{"compound": "reaction Ru(C2H5)Cp(CO)2* + O* → Ru(C2H4)Cp(CO)2* + OH* on Ru(0001) precovered with 5.0 O per nm²", "system": "A = 1.59 nm²", "method": "rev-vdW-DF2", "remark": "this method missed its lab check on clean surfaces' barriers", "reaction barrier referenced to the separately adsorbed reactants [eV]": 1.59}
{"compound": "the reaction CH2C(O)CHC(CH2)O* + O* → CH2C(O)CHC(CH)O* + OH* on Mo(321)", "method": "rev-vdW-DF2", "remark": "this method missed its lab check", "reaction barrier referenced to the separately adsorbed reactants [eV]": 1.27}